## interstitial N at the coincidence interface of B20 CoSi(001) with bcc Ta(110), most stable site, one solute atom per 1.15 nm², matched at 6:15 surface cells, rotated by 1°, Ta strained by 2.7% and -3.2%
r2SCAN meta-GGA results
remark: an idealized interface, with no sites tried inside the Ta; the host has moments that may be an artifact; the interface was relaxed in a higher electronic state
shortest N-Ta distance from the solute: 1.99 Å
Bader charge of the N solute: -1.73 e
volume of the Voronoi polyhedron around the N solute: 10.9 Å3